Relaxed structures from a DFT study of these cases:
- interstitial O in Nb4N3 (I4/mmm)
- a neutral N vacancy in Nb4N3 (I4/mmm); the lowest of the inequivalent N sites
- O trapped at a vacancy of N in Nb4N3 (I4/mmm); the lowest of the inequivalent N sites
- a neutral Nb vacancy in Nb4N3 (I4/mmm); the lowest of the inequivalent Nb sites
- O trapped at a vacancy of Nb in Nb4N3 (I4/mmm); the lowest of the inequivalent Nb sites
- O migration by the interstitial mechanism in Nb4N3 (I4/mmm); at rest O takes a site of N and pushes that atom out

They can include metastable forms, forms that only their symmetry keeps from distorting, and reference structures, such as a clean host or a free molecule. Many lattices were held, and may come from another functional. Learned potentials proposed many of the starting structures, and made any amorphous part.

A supercell (48 N, 64 Nb and 1 O atoms), relaxed in r2SCAN:
113
Lattice="0 8.8561 8.6763 -8.8561 0 8.6763 8.8561 0 8.6763" pbc="T T T"
N 0 2.197 2.156
Nb -2.212 0.004 4.344
Nb 0 2.217 4.323
N 2.219 2.21 4.338
N -2.212 2.216 4.362
Nb -4.435 0.027 6.422
Nb 0.01 0.025 6.42
Nb 0.082 4.399 6.365
N 2.223 0.003 6.505
N -4.4 2.221 6.507
N -0.022 2.218 6.506
N 4.415 2.197 6.512
N -0.029 6.594 6.498
Nb 2.18 2.224 6.57
Nb -2.211 2.163 6.655
N -8.854 0.001 8.675
N -4.429 0.001 8.677
N 0.008 0.001 8.677
N 4.432 0 8.674
Nb 6.645 0.057 8.69
Nb -4.397 2.22 8.687
Nb -0.027 2.219 8.687
Nb 4.431 2.208 8.668
N -4.414 4.425 8.659
N -0.009 4.425 8.66
Nb 2.2 4.445 8.682
N 4.426 4.428 8.679
Nb 0.086 6.637 8.674
Nb -2.212 4.284 8.753
Nb -2.211 2.209 10.747
N -6.642 0.002 10.84
N -2.21 0.006 10.845
N 6.635 0.029 10.846
Nb -6.643 2.22 10.786
Nb 2.225 2.213 10.786
N 4.437 2.201 10.832
Nb 6.646 2.228 10.771
N -6.634 4.434 10.846
N 2.205 4.431 10.844
N -4.409 6.634 10.849
N 0.024 6.629 10.846
Nb 2.222 6.647 10.751
N 4.425 6.636 10.835
Nb -2.177 6.681 10.822
Nb 0.006 0 10.93
N -4.426 2.206 10.856
N 0.006 2.208 10.857
Nb -4.435 4.419 10.934
N -2.219 4.44 10.872
Nb -0.002 4.418 10.933
Nb 4.416 4.416 10.926
Nb -0.002 8.84 10.955
Nb 6.645 4.41 12.946
Nb -4.425 2.209 13.027
N -2.213 2.217 13.01
Nb 0 2.209 13.028
N 2.213 2.21 13.014
Nb 4.432 2.222 13.001
Nb -6.636 4.424 13.011
Nb -2.214 4.429 13.017
Nb 2.216 4.424 13.007
N -6.637 6.638 13.011
N 2.214 6.638 13.012
Nb 4.427 6.622 13
N 6.644 6.604 12.987
Nb -4.428 6.655 13.02
Nb 0.001 6.657 13.022
Nb 2.218 8.852 13.009
N -2.215 6.643 13.057
Nb 4.351 4.403 15.039
Nb -4.411 4.435 15.102
Nb -0.013 4.436 15.102
Nb 4.432 8.821 15.069
N 2.208 0.003 15.184
N -2.214 0.128 15.197
N 0.018 2.199 15.188
Nb 2.254 2.222 15.245
N -6.615 4.434 15.185
N -2.212 4.439 15.186
N 2.191 4.433 15.183
O 6.645 4.491 15.192
N 4.471 6.596 15.176
N -4.445 6.659 15.179
N 0.025 6.658 15.18
Nb 6.651 6.867 15.194
N -2.213 8.846 15.181
Nb -2.211 2.27 15.267
Nb -6.667 6.645 15.28
Nb -2.211 6.615 15.28
Nb 2.249 6.644 15.283
Nb 0.005 2.208 17.345
Nb -4.437 6.647 17.345
Nb 0.013 6.647 17.348
N 6.641 6.613 17.321
Nb -2.21 4.429 17.36
N 0.009 4.428 17.355
Nb 2.233 4.444 17.356
Nb 4.333 6.635 17.353
Nb -6.651 8.842 17.353
Nb -2.21 8.85 17.35
Nb 2.229 8.837 17.351
Nb 2.222 6.646 19.422
N -2.208 4.436 19.503
N 0.007 6.635 19.514
Nb -2.219 6.651 19.453
N 2.212 8.855 19.518
Nb 0.022 4.414 19.601
Nb 4.418 8.845 19.628
Nb -4.425 8.853 19.605
Nb 0.005 6.624 21.674
Nb -2.21 8.851 21.684
Nb 2.213 8.852 21.689
Nb -0.003 8.822 23.746

A supercell (48 N, 64 Nb and 1 O atoms), relaxed in r2SCAN:
113
Lattice="0 8.8561 8.6763 -8.8561 0 8.6763 8.8561 0 8.6763" pbc="T T T"
Nb 0.001 -0.001 2.277
Nb -2.212 -0.001 4.337
N -2.212 2.213 4.338
Nb 0 2.214 4.338
Nb 0 4.429 6.397
N -6.641 -0.001 6.509
N -2.211 0.009 6.502
N -4.425 2.212 6.509
N 0 2.213 6.509
N 4.431 2.212 6.509
N -2.213 4.439 6.521
N 2.216 4.43 6.509
N -0.006 6.64 6.523
Nb -2.212 2.218 6.61
Nb 2.216 2.214 6.551
N -4.432 0.005 8.676
Nb -2.211 0.003 8.676
N 0.009 0.005 8.676
Nb 6.643 0.166 8.677
Nb -4.404 2.225 8.676
Nb -0.02 2.225 8.676
Nb 4.453 2.201 8.676
Nb -2.212 4.261 8.675
N -4.416 4.437 8.677
N -0.009 4.438 8.676
N 4.425 4.422 8.676
Nb 2.204 4.45 8.676
O -2.211 6.643 8.676
Nb 0.169 6.641 8.677
N -0.009 8.845 8.675
Nb -2.212 2.218 10.742
Nb 6.644 2.208 10.741
Nb 2.212 6.641 10.742
Nb -6.641 2.212 10.801
N -4.426 2.214 10.843
N 0.001 2.213 10.843
Nb 2.217 2.214 10.801
N 4.431 2.213 10.843
N -6.639 4.428 10.843
N -2.212 4.435 10.829
N 2.216 4.429 10.843
N -0.008 6.643 10.831
N -2.211 8.843 10.831
N -2.212 0.01 10.85
Nb 4.43 4.427 10.922
N 6.644 4.418 10.85
N 4.421 6.641 10.851
Nb -4.423 4.431 10.955
Nb 0 4.43 10.955
Nb -2.212 6.636 10.982
N -6.64 2.213 13.014
Nb -4.423 2.213 13.014
N -2.212 2.213 13.014
Nb -0.001 2.213 13.014
N 2.216 2.213 13.014
Nb 4.433 2.213 13.014
Nb -6.639 4.43 13.014
Nb -2.211 4.428 13.013
Nb 2.216 4.43 13.014
Nb 6.644 4.428 13.015
N -6.64 6.641 13.014
Nb -4.425 6.642 13.013
Nb 0.001 6.641 13.013
N 2.216 6.641 13.015
Nb 4.431 6.641 13.015
Nb 2.217 8.853 13.014
N -2.212 6.642 13.131
Nb 6.649 6.644 15.046
Nb -4.425 4.427 15.105
Nb 0.002 4.427 15.105
Nb 4.431 4.428 15.075
Nb -4.426 8.855 15.105
Nb 0.003 8.855 15.105
Nb 4.432 8.852 15.073
N 0.001 2.212 15.185
Nb 2.216 2.215 15.227
N -2.211 4.418 15.178
N 2.216 4.43 15.185
N -4.436 6.641 15.178
N 0.012 6.641 15.178
N 4.443 6.64 15.198
N 6.644 8.846 15.199
N 2.217 8.855 15.185
Nb -2.212 2.209 15.287
Nb -6.643 6.642 15.286
Nb -2.213 6.642 15.292
Nb 2.221 6.642 15.287
Nb -0.02 2.201 17.352
Nb -2.211 4.424 17.352
N 0.009 4.421 17.352
Nb 2.228 4.449 17.353
Nb -4.43 6.641 17.353
Nb 0.005 6.641 17.352
Nb 4.264 6.642 17.351
Nb -6.652 8.833 17.352
Nb 2.228 8.834 17.352
N 4.439 8.846 17.352
Nb -2.211 6.643 19.412
Nb 2.222 6.641 19.418
N 0 2.214 19.52
N 0.013 6.641 19.527
N 4.442 6.642 19.506
N -6.64 8.854 19.519
N 2.216 8.854 19.52
Nb 0.002 4.428 19.599
Nb -4.426 8.855 19.599
Nb 0.001 8.854 19.599
Nb 4.433 8.854 19.631
N -2.213 6.641 21.573
Nb 0.001 6.641 21.692
Nb -2.212 8.854 21.691
Nb 2.217 8.852 21.691
Nb -0.001 8.852 23.749

A supercell (48 N, 64 Nb and 1 O atoms), relaxed in r2SCAN:
113
Lattice="0 8.8561 8.6763 -8.8561 0 8.6763 8.8561 0 8.6763" pbc="T T T"
N 0 0 0.002
N 2.21 0 2.167
Nb -0.008 0.002 2.279
N -4.397 0.023 4.337
O -2.229 2.198 4.34
Nb 0.052 2.179 4.337
N 2.204 2.218 4.337
Nb -0.008 0.002 6.394
Nb 4.438 0.002 6.424
Nb -0.005 4.424 6.428
N -2.246 0.011 6.502
N -4.402 2.21 6.501
N -0.016 2.212 6.5
N 4.42 2.219 6.503
N -2.218 4.409 6.496
Nb 2.195 2.221 6.589
Nb -2.209 2.207 6.717
N 4.434 0.001 8.631
N -4.422 0.001 8.719
Nb -2.209 0.001 8.685
N 0 0 8.672
Nb 6.647 0.002 8.666
Nb -4.427 2.217 8.688
Nb -0.003 2.213 8.681
Nb 4.429 2.217 8.662
Nb -2.214 4.426 8.674
N 0.002 4.429 8.664
Nb 2.216 4.437 8.672
N 4.429 4.428 8.677
Nb 0.007 6.644 8.666
Nb 6.647 2.207 10.637
Nb 2.239 2.215 10.731
Nb -2.198 6.652 10.73
N 2.166 0.004 10.843
N 6.611 0.011 10.848
Nb -6.661 2.221 10.761
N -4.436 2.218 10.848
Nb -2.208 2.223 10.767
N 0.017 2.212 10.848
N 4.454 2.209 10.849
N -2.224 4.439 10.845
N 2.208 4.427 10.843
N -4.411 6.635 10.841
N 0.007 6.642 10.839
Nb 2.208 6.638 10.76
N 4.424 6.639 10.844
Nb -4.418 0.002 10.926
Nb -0.022 0.001 10.933
N 8.841 2.212 10.85
Nb -4.432 4.426 10.937
Nb -0.015 4.425 10.896
N 6.638 4.409 10.854
Nb 4.426 4.429 10.95
Nb -4.436 2.216 13.014
N -2.216 2.218 13.012
Nb 0.01 2.212 13.014
N 2.21 2.218 13.013
Nb 4.35 2.349 13.013
Nb -6.629 4.448 13.014
Nb -2.225 4.442 13.013
Nb 2.222 4.431 13.013
Nb 6.609 4.481 13.014
Nb -4.436 6.563 13.014
N -2.211 6.642 13.013
N 2.21 6.641 13.013
Nb 4.415 6.643 13.013
N 6.641 6.636 13.013
Nb 0.002 6.657 13.013
Nb -2.062 8.781 13.013
Nb 2.217 8.848 13.013
Nb -0.022 0.002 15.094
Nb -4.431 4.427 15.09
Nb -0.014 4.426 15.129
Nb 4.426 4.429 15.076
N 2.165 0.003 15.184
N 0.017 2.213 15.179
N -6.643 4.435 15.18
N -2.223 4.439 15.182
N 2.208 4.426 15.184
N -8.847 6.643 15.177
N -4.411 6.636 15.186
N 0.007 6.643 15.188
N 4.424 6.639 15.183
Nb -4.495 8.849 15.158
N 2.211 8.855 15.183
N 6.641 8.853 15.179
Nb -2.208 2.223 15.259
Nb 2.239 2.213 15.295
Nb -6.628 6.646 15.294
Nb 2.208 6.637 15.266
Nb 6.642 6.629 15.264
Nb -2.198 6.651 15.295
Nb -0.004 2.213 17.346
N 4.429 4.428 17.349
Nb 4.42 6.643 17.345
Nb 2.216 8.85 17.342
Nb -2.214 4.425 17.353
N 0.002 4.429 17.362
Nb 2.216 4.437 17.355
Nb -4.435 6.643 17.358
Nb 0.007 6.643 17.361
Nb -6.64 8.849 17.361
Nb -2.213 6.629 19.439
Nb 2.228 6.647 19.408
N 2.213 4.435 19.523
N 0.009 6.643 19.526
Nb 4.362 8.847 19.545
N -2.216 8.853 19.524
Nb -0.006 4.423 19.599
N 2.214 6.645 21.689
Nb 0.016 6.651 21.69
Nb 2.154 8.849 21.69
Nb -2.213 8.855 21.69

A supercell (48 N, 64 Nb and 1 O atoms), relaxed in r2SCAN:
113
Lattice="0 8.8561 8.6763 -8.8561 0 8.6763 8.8561 0 8.6763" pbc="T T T"
Nb -0.025 0.022 2.256
Nb -2.183 0.073 4.343
Nb -0.015 2.214 4.347
N 2.19 2.213 4.335
Nb 0.001 0.013 6.427
Nb 0.001 4.414 6.427
N -6.578 0.005 6.513
N 2.211 0.001 6.504
Nb -4.328 0.08 6.461
N -4.46 2.212 6.544
Nb -2.21 2.215 6.54
N -0.009 2.213 6.531
N -2.167 4.448 6.53
N 2.211 4.428 6.504
N -0.011 6.629 6.509
Nb 2.205 2.215 6.565
N 4.428 0.039 8.64
Nb 6.649 0.008 8.645
Nb 4.425 2.215 8.594
N 4.428 4.39 8.64
Nb -6.645 0 8.686
N 0.001 0.001 8.675
Nb 2.207 0.021 8.665
Nb -4.423 2.214 8.697
Nb 0.008 2.214 8.693
N -4.427 4.438 8.704
Nb -2.213 4.44 8.71
N 0.001 4.428 8.675
Nb 2.207 4.406 8.665
Nb -0.004 6.646 8.675
Nb 2.129 2.215 10.729
Nb 2.2 6.6 10.73
Nb -2.217 6.665 10.743
N 2.292 0.039 10.845
N 6.64 0.03 10.824
Nb -6.641 2.215 10.776
Nb -2.239 2.214 10.758
O 4.434 2.213 10.844
N 2.292 4.391 10.845
N 6.641 4.399 10.824
Nb 4.478 4.637 10.838
N -0.011 6.652 10.847
N 2.203 8.834 10.846
Nb -4.42 0.052 10.937
N -4.442 2.213 10.863
N -0.037 2.213 10.852
Nb 6.703 2.215 10.87
Nb -4.421 4.375 10.937
N -2.176 4.441 10.86
Nb 0.063 4.434 10.934
N -4.444 6.53 10.857
Nb 2.084 0.018 13.019
Nb -4.416 2.214 13.037
N -2.199 2.214 13.013
Nb 0.036 2.214 13.018
N 2.292 2.213 13.012
Nb -6.66 4.442 13.01
Nb -2.227 4.435 13.013
Nb 2.085 4.409 13.019
N 4.406 4.448 12.972
Nb 6.673 4.354 13.019
Nb -4.416 6.562 13.021
N 2.215 6.633 13.005
N 6.639 6.611 13.013
N -2.217 6.672 13.012
Nb -0.003 6.651 13.017
Nb 4.44 6.723 13.021
Nb 2.196 8.842 13.01
Nb 4.614 2.214 13.098
Nb 4.527 4.345 15.137
Nb 0.038 4.441 15.093
Nb -4.428 4.456 15.096
Nb 4.428 8.826 15.096
N -2.189 0.018 15.173
N -4.433 2.213 15.174
N -0.029 2.213 15.174
N -2.189 4.412 15.173
N 2.278 4.424 15.189
N 4.425 6.583 15.189
N -4.431 6.698 15.19
N -0.011 6.654 15.185
N -2.167 8.838 15.207
Nb -2.213 2.215 15.262
Nb 2.172 2.214 15.292
Nb -6.645 6.647 15.279
Nb -2.221 6.614 15.282
Nb 2.211 6.638 15.279
Nb 6.635 6.673 15.283
Nb 0.021 2.214 17.325
Nb -2.208 4.421 17.321
N 0 0.004 17.355
N 0 4.424 17.355
Nb 2.212 4.428 17.362
Nb -4.419 6.626 17.358
Nb -0.004 6.638 17.352
Nb 4.437 6.659 17.358
N -4.428 8.847 17.38
Nb -2.213 8.842 17.387
Nb -2.218 6.62 19.42
Nb 2.201 6.685 19.406
N 0.005 2.213 19.496
N 2.202 4.452 19.523
N -0.011 6.63 19.523
N -4.445 6.752 19.533
Nb 4.477 8.645 19.515
N -2.176 8.844 19.537
Nb -0.026 4.404 19.609
Nb 0.063 8.849 19.611
N 4.406 8.836 21.648
Nb -0.003 6.633 21.693
N 2.215 6.65 21.68
Nb -2.226 8.849 21.689
Nb 0.038 8.842 23.77

A supercell (48 N, 64 Nb and 1 O atoms), relaxed in r2SCAN:
113
Lattice="0 8.8561 8.6763 -8.8561 0 8.6763 8.8561 0 8.6763" pbc="T T T"
N 2.221 0.002 2.18
Nb -2.231 0.017 4.348
Nb -0.008 2.237 4.343
N -2.222 2.226 4.385
N 2.212 2.215 4.364
Nb 0.009 0.041 6.441
Nb 0.123 4.442 6.383
N 4.395 2.203 6.508
N -0.068 2.262 6.506
Nb -2.253 2.148 6.629
Nb 2.155 2.204 6.581
N -3.291 3.314 7.925
N -0.01 0.013 8.692
N 8.835 0.013 8.685
Nb 6.63 0.088 8.706
Nb -0.009 2.224 8.678
Nb 4.433 2.209 8.658
N 4.428 4.417 8.686
N 0.029 4.453 8.682
Nb 2.202 4.465 8.674
Nb 0.141 6.666 8.662
Nb -4.539 2.085 8.766
Nb -2.123 4.535 8.821
Nb -6.695 2.223 10.826
Nb -2.207 2.167 10.819
N -0.007 2.241 10.836
Nb 2.191 2.21 10.789
N 4.399 2.204 10.793
Nb 6.622 2.224 10.791
N 8.823 2.202 10.846
N 2.236 4.425 10.819
Nb -2.333 6.605 10.845
N -0.067 6.648 10.849
Nb 2.176 6.649 10.768
N 4.411 6.627 10.836
Nb -0.024 0.026 10.943
N -4.444 2.228 10.878
N -6.635 4.421 10.869
N -2.205 4.387 10.891
Nb 4.433 4.412 10.932
Nb -4.458 4.475 10.912
N -2.206 8.84 10.861
Nb 4.431 0.004 10.961
Nb 0.045 4.452 10.971
Nb 0.018 8.844 10.969
Nb 4.416 2.242 12.932
Nb 6.62 4.415 12.907
Nb -2.229 0.015 13.014
Nb 2.194 0.01 12.994
Nb -4.426 2.209 13.035
N -2.213 2.221 13.044
Nb -0.001 2.227 13.014
N 2.212 2.218 13.042
Nb -6.653 4.427 13.035
Nb -2.217 4.434 13.024
Nb 2.183 4.427 12.974
Nb 0.015 6.639 13.031
N 2.212 6.64 13.037
Nb 4.426 6.643 12.988
N 6.64 6.605 12.979
Nb -4.432 6.657 13.045
Nb 2.235 8.85 13.031
N -2.211 6.656 13.067
N 4.312 2.071 15.03
O 6.787 4.671 15.04
Nb -4.398 4.443 15.117
Nb 0.012 4.445 15.118
N 2.24 4.428 15.144
Nb -4.444 8.814 15.098
Nb 4.435 8.831 15.101
N 2.208 0.011 15.166
N -2.204 0.15 15.211
N -0.011 2.216 15.183
N -6.577 4.42 15.193
N -2.188 4.437 15.184
N -4.454 6.627 15.196
N 4.441 6.55 15.153
N 8.796 6.63 15.163
N 0.015 6.678 15.186
Nb 6.599 6.899 15.163
N 2.223 8.837 15.194
N -2.222 8.853 15.177
Nb 2.197 2.245 15.336
Nb -2.221 2.261 15.291
Nb 4.388 4.364 15.275
Nb -6.686 6.648 15.275
Nb -2.212 6.618 15.29
Nb 2.24 6.616 15.307
Nb 4.409 6.592 17.348
N 6.703 6.697 17.32
Nb -2.224 8.846 17.343
Nb 0.001 2.209 17.356
Nb -2.22 4.445 17.352
N 0.012 4.436 17.367
Nb 2.2 4.417 17.366
Nb -4.448 6.63 17.356
Nb 0.02 6.655 17.35
Nb -6.689 8.839 17.35
N -4.459 8.812 17.374
Nb 2.223 8.835 17.357
N 4.424 8.836 17.365
Nb 2.223 6.614 19.426
Nb -2.211 6.673 19.449
N -2.203 4.45 19.478
N 0.009 6.648 19.509
N 4.368 6.668 19.54
N 2.204 8.839 19.514
N -2.23 8.851 19.509
Nb 0.016 4.413 19.609
Nb -4.433 8.832 19.639
Nb 0.002 6.647 21.664
N 2.211 6.648 21.683
Nb 0.01 8.839 23.746

A supercell (48 N, 64 Nb and 1 O atoms), relaxed in r2SCAN:
113
Lattice="0 8.8561 8.6763 -8.8561 0 8.6763 8.8561 0 8.6763" pbc="T T T"
Nb -0.007 0.061 2.277
Nb -2.187 0.038 4.332
Nb 2.223 0.024 4.334
Nb -0.018 2.104 4.343
N 2.205 2.229 4.35
N 0.012 4.397 4.373
Nb -4.446 0.066 6.439
Nb 0.003 0.051 6.411
N 2.227 0.001 6.514
N 6.644 0.01 6.535
N 4.415 2.207 6.51
N -0.037 2.284 6.523
O -2.166 4.426 6.548
Nb 0.225 4.47 6.495
Nb -2.22 2.127 6.649
Nb 2.175 2.202 6.617
Nb -2.214 0.005 8.634
Nb 6.643 0.089 8.723
Nb -4.41 2.216 8.689
Nb -0.023 2.21 8.702
Nb 4.455 2.2 8.671
N -0.035 4.419 8.704
Nb 2.211 4.444 8.695
N 4.432 4.423 8.681
Nb 0.054 6.631 8.696
Nb -2.234 4.368 8.793
Nb 6.66 2.184 10.749
Nb -2.222 2.146 10.774
Nb -6.652 2.204 10.769
N -4.432 2.222 10.846
Nb 2.24 2.186 10.8
N 4.453 2.254 10.842
N 2.211 4.421 10.848
N 6.604 4.413 10.82
Nb -2.157 6.521 10.821
Nb 2.217 6.642 10.756
Nb 4.397 0.048 10.906
N 0.003 2.223 10.856
N -2.238 4.325 10.898
Nb -4.455 4.454 10.922
Nb -0.007 4.459 10.911
N -4.38 6.68 10.871
N 0.027 6.699 10.858
N -2.23 8.784 10.868
Nb 4.426 4.455 10.95
Nb -2.222 0.013 12.993
Nb -4.445 2.203 13.017
N -2.216 2.21 13.018
Nb 0.002 2.184 13.016
N 2.215 2.218 13.018
Nb 4.452 2.283 13.012
N 6.646 2.266 13.034
Nb -6.56 4.441 12.992
Nb -2.212 4.439 13.018
Nb 2.229 4.439 13.01
Nb 6.595 4.543 12.964
Nb -4.437 6.634 13.021
Nb 4.414 6.644 12.988
Nb -0.004 6.661 13.022
N 2.22 6.652 13.008
N -2.22 6.669 13.05
Nb 4.379 4.457 15.008
Nb 6.608 6.722 15.032
Nb 4.456 8.824 15.036
Nb -4.393 4.44 15.092
Nb -0.029 4.436 15.1
N 0.031 2.207 15.184
Nb 2.266 2.194 15.245
N 4.464 2.272 15.191
N -6.525 4.406 15.175
N -2.219 4.4 15.17
N 2.204 4.423 15.179
N 4.435 6.636 15.211
N 8.82 6.645 15.194
N -4.427 6.677 15.162
N 0.03 6.678 15.169
N -2.224 8.815 15.159
Nb -2.202 2.206 15.288
Nb -6.656 6.624 15.299
Nb -2.188 6.604 15.271
Nb 2.243 6.649 15.278
Nb -0.019 2.193 17.341
Nb -2.208 4.42 17.332
N 0.015 4.418 17.332
N 4.437 4.423 17.316
Nb 2.245 4.457 17.342
Nb -4.444 6.636 17.306
Nb 0.031 6.636 17.316
N 6.638 6.651 17.301
Nb -6.652 8.826 17.344
N 4.436 8.849 17.319
Nb 4.357 6.642 17.392
N -4.428 8.849 17.365
N 0.004 8.848 17.36
Nb 2.23 8.839 17.358
Nb 2.241 6.631 19.417
N 0.004 2.284 19.517
N 2.17 4.42 19.507
N -4.428 6.647 19.476
Nb -2.22 6.654 19.487
N 0.017 6.679 19.493
N -6.645 8.847 19.506
N -2.217 8.827 19.475
N 2.186 8.832 19.522
Nb -0.074 4.512 19.572
Nb -4.415 8.844 19.624
Nb -0.02 8.849 19.624
N 2.184 6.641 21.691
Nb -0.095 6.653 21.678
Nb 2.17 8.839 21.689
Nb -0.022 8.846 23.716
N 2.191 8.834 23.856
N 0.003 8.854 26.014

A supercell (48 N, 64 Nb and 1 O atoms), relaxed in r2SCAN:
113
Lattice="0 8.8561 8.6763 -8.8561 0 8.6763 8.8561 0 8.6763" pbc="T T T"
Nb -0.021 0.036 2.246
Nb -2.232 0.004 4.336
Nb 2.223 0.01 4.329
N -2.248 2.156 4.344
Nb -0.007 2.213 4.349
Nb 0.044 4.466 6.345
Nb -4.441 0.034 6.434
Nb 0.013 0.031 6.417
N -6.657 0 6.521
N 2.226 0.007 6.508
N 6.639 0.003 6.525
N -4.415 2.246 6.532
N 4.401 2.193 6.508
N -0.047 2.266 6.521
N 2.209 4.441 6.515
Nb 2.179 2.218 6.574
Nb -2.238 2.097 6.657
O -2.343 4.286 6.702
N -0.024 4.432 8.617
Nb 6.644 0.067 8.687
Nb -4.427 2.213 8.71
Nb -0.027 2.225 8.682
Nb 4.459 2.197 8.669
Nb 2.193 4.449 8.681
Nb -2.23 4.381 8.842
Nb 0.047 6.645 8.782
Nb 6.643 2.171 10.739
N -6.641 0.003 10.845
Nb -2.21 2.136 10.764
Nb -6.67 2.227 10.772
N 0.001 2.247 10.849
Nb 2.226 2.191 10.764
N 4.429 2.219 10.84
N 2.165 4.419 10.847
Nb -2.127 6.523 10.783
Nb 2.26 6.635 10.753
Nb -0.003 0.03 10.894
Nb 4.412 0.018 10.893
N -4.44 2.206 10.856
N 8.842 2.211 10.853
N -6.637 4.434 10.855
Nb -4.461 4.447 10.912
Nb 4.372 4.428 10.878
Nb -0.044 4.467 10.89
N -4.377 6.657 10.851
N 0.067 6.692 10.925
N -2.227 8.783 10.853
N -2.262 4.325 10.954
Nb 6.504 4.265 12.878
Nb -2.208 0.014 13.001
Nb 2.216 0.039 13.016
N -6.656 2.224 13.009
Nb -4.441 2.188 13.01
N -2.223 2.204 13.009
Nb -0.011 2.193 13.013
N 2.187 2.232 12.998
Nb 4.381 2.213 13.019
Nb -6.635 4.428 13.018
Nb -2.23 4.43 13.046
Nb 2.212 4.432 13.005
N -2.213 6.64 13.028
N 2.215 6.647 13.001
Nb 4.399 6.621 13.003
N -6.587 6.669 13.01
Nb -4.423 6.658 13.018
Nb -0.01 6.659 13.04
N 7.705 5.52 13.704
Nb -0.013 0.014 15.004
Nb 4.338 4.442 15.004
Nb 6.68 6.697 15.008
Nb 4.434 8.832 15.017
Nb -4.423 4.413 15.084
Nb -0.014 4.426 15.088
N 0.007 2.214 15.188
Nb 2.245 2.204 15.247
N -2.221 4.413 15.2
N 2.185 4.429 15.184
N 4.469 6.631 15.197
N -4.416 6.652 15.158
N 0.017 6.66 15.192
N -2.211 8.796 15.155
Nb -2.223 2.23 15.272
Nb -2.207 6.607 15.261
Nb 2.229 6.647 15.266
N -8.763 6.738 15.327
Nb -6.622 6.651 15.317
N 6.622 6.66 17.227
N 0.003 0.002 17.327
Nb -0.03 2.201 17.347
N -4.432 4.417 17.324
N 0.01 4.416 17.325
N 4.428 4.411 17.323
Nb -4.436 6.629 17.304
Nb 0.018 6.629 17.345
Nb -2.21 8.843 17.307
N 0.006 8.849 17.336
Nb 2.229 8.818 17.348
N 4.428 8.85 17.306
Nb -2.207 4.414 17.354
Nb 2.225 4.454 17.356
Nb 4.371 6.625 17.358
Nb -6.653 8.841 17.371
N -4.429 8.846 17.372
Nb 2.238 6.637 19.414
N -2.222 4.441 19.495
Nb 0.038 4.393 19.544
N -4.42 6.625 19.482
N -0.02 6.632 19.501
Nb -2.27 6.7 19.473
N -2.205 8.832 19.478
N 2.206 8.845 19.514
Nb -4.405 8.821 19.633
Nb 0.147 6.749 21.607

A supercell (48 N, 64 Nb and 1 O atoms), relaxed in r2SCAN:
113
Lattice="0 8.8561 8.6763 -8.8561 0 8.6763 8.8561 0 8.6763" pbc="T T T"
N -2.141 0.004 2.184
N 0.014 2.205 2.184
O -2.025 2.036 4.103
Nb 0.09 2.183 4.34
Nb 0.019 0.024 6.399
Nb 0.078 4.4 6.4
N -2.21 0.018 6.515
N 2.235 0.022 6.514
Nb -4.449 0.147 6.488
N -0.132 2.21 6.502
N 4.392 2.218 6.514
N 0.007 6.642 6.531
Nb 2.153 2.227 6.562
Nb -2.367 2.26 6.553
N -2.062 4.583 6.634
N 4.409 0.009 8.607
Nb -4.424 2.227 8.642
N -0.014 0.007 8.661
Nb 2.188 0.01 8.673
Nb 6.651 0.004 8.663
Nb 0 2.225 8.675
Nb 4.417 2.21 8.66
Nb -2.222 4.417 8.715
N 0.005 4.433 8.656
Nb 2.219 4.43 8.7
N -4.442 4.467 8.732
Nb 0.018 6.636 8.689
Nb 6.657 2.183 10.572
Nb -6.624 2.207 10.711
Nb -2.224 2.221 10.73
Nb 2.162 2.214 10.695
Nb 2.223 6.63 10.74
Nb -2.238 6.661 10.7
N 2.265 0.007 10.843
N -4.421 2.209 10.843
N 2.212 8.845 10.85
Nb -4.443 0.013 10.918
N -0.028 2.201 10.851
N 4.42 2.199 10.853
N -6.641 4.432 10.86
N -2.198 4.444 10.868
Nb 0.031 4.404 10.904
N 2.235 4.422 10.868
Nb 4.442 4.433 10.884
N 6.653 4.388 10.924
N -0.005 6.626 10.858
Nb 0.02 8.845 10.929
Nb -4.432 4.409 10.957
Nb -2.217 0.006 12.992
Nb 4.227 2.115 12.978
N -6.605 2.206 12.983
Nb -4.421 2.209 13.042
N -2.212 2.209 13.002
Nb -0.005 2.196 13.024
N 2.138 2.202 12.99
Nb -6.606 4.438 13.018
Nb -2.227 4.433 13.012
Nb 2.186 4.44 13.02
Nb -4.43 6.51 13.031
N -6.632 6.63 12.993
N -2.208 6.614 12.992
Nb 0.009 6.64 13.022
N 2.221 6.631 12.993
Nb 4.428 6.66 13.024
N -4.431 8.792 12.987
Nb -2.095 8.757 13.038
Nb 2.232 8.84 13.016
Nb 6.638 4.517 13.053
N 5.29 3.34 14.001
Nb -0.004 0.005 15.085
Nb -4.393 4.445 15.064
Nb -0.03 4.432 15.12
Nb 4.45 8.84 15.086
N -2.198 0.051 15.17
N 0.016 2.216 15.171
N -6.582 4.413 15.208
N -2.212 4.415 15.211
N 2.159 4.45 15.194
Nb 4.305 4.459 15.232
N 4.417 6.617 15.21
N -4.433 6.706 15.203
N -0.01 6.653 15.199
Nb 2.194 6.684 15.241
N -6.654 8.826 15.2
Nb -2.227 2.228 15.266
Nb 2.257 2.21 15.286
Nb -6.631 6.601 15.265
Nb -2.235 6.606 15.267
Nb 6.632 6.722 15.252
Nb 0.018 2.209 17.349
N -4.428 4.431 17.323
N -0.003 4.437 17.344
N -8.844 8.848 17.339
Nb -2.215 4.426 17.395
Nb 2.191 4.409 17.367
Nb -4.418 6.64 17.364
Nb -0.003 6.652 17.36
Nb 4.43 6.657 17.361
Nb -6.638 8.849 17.355
N -4.426 8.843 17.382
Nb -2.221 8.849 17.357
Nb -2.196 6.626 19.413
Nb 2.199 6.654 19.385
N -4.417 6.647 19.535
N 0.003 6.645 19.54
N 4.407 6.633 19.531
N -2.21 8.848 19.514
Nb 4.545 8.843 19.515
Nb 0.005 4.429 19.57
Nb 0.019 8.852 19.609
N -2.2 6.643 21.677
Nb 0.026 6.661 21.715
Nb 2.102 8.818 21.707
